DFT results

formula & symmetry & system & method & remark & result \\
\hline
c-boron nitride & - & Co$_{i}$ defect & DD-RSH-CAM & a lower state may be missing; a charge may not be stable; this method missed its lab check & max. stable charge state q 3 e \\
zinc-blende GaAs & F-43m & Re on Ga's site & r²SCAN with HSE06 band edges & - & max. stable charge state q 1 e; lowest stable charge state 0.00 e \\
3R-MoS2 & R3m & Ge on S's site, on the 3a site with 3 Mo neighbours at a mean 2.40 Å & r²SCAN+rVV10 with HSE06 band edges & - & max. stable charge state q 0.00 e; lowest stable charge state -2 e \\
zinc-blende GeSi & - & Ga$_{Si}$ defect & r²SCAN with HSE06 band edges & this method missed its lab check & max. stable charge state q 0.00 e; lowest stable charge state -1 e \\
w-aluminium nitride & - & Re$_{Al}$ defect & HSE06 & a charge may not be stable & max. stable charge state q 4 e \\
monoclinic ScAl$_7$N$_8$ & Cm & Be$_{Sc}$ defect, ordered alloy & HSE06 & a further charge may be stable; not checked against measurements & max. stable charge state q 0.00 e; lowest stable charge state -1 e \\
tetragonal hafnium(IV) silicate (HfSiO$_4$) & I4$_1$/amd & Ru$_{Hf}$ defect & DD-RSH-CAM & - & max. stable charge state q 2 e; lowest stable charge state -4 e \\
orthorhombic GeAsSe & Pnna & H$_{Se}$ defect & r²SCAN+rVV10 with HSE06 band edges & this method missed its lab check & max. stable charge state q 1 e; lowest stable charge state -1 e \\
cubic scandium(III) oxide & Ia$\bar{3}$ & S$_{O}$ defect & r²SCAN with HSE06 band edges & a further charge may be stable & max. stable charge state q 6 e; lowest stable charge state 0.00 e \\
Ge_Se defect in a free-standing 2H-MoSe$_2$ monolayer & - & - & dielectric-dependent range-separated hybrid r²SCAN & a charge is only barely stable & upper limit of the stable charge-state range 1 e; most negative stable charge state -2 e \\
alpha-aluminum trifluoride & R$\bar{3}$c & Zn$_{Al}$ defect & DD-RSH-CAM & a lower state may be missing; a further charge may be stable; this method missed its lab check & max. stable charge state q 1 e; lowest stable charge state -1 e \\
anatase TiO2 & I41/amd & Se on O's site & r²SCAN with HSE06 band edges & a further charge may be stable & max. stable charge state q 6 e; lowest stable charge state 0.00 e \\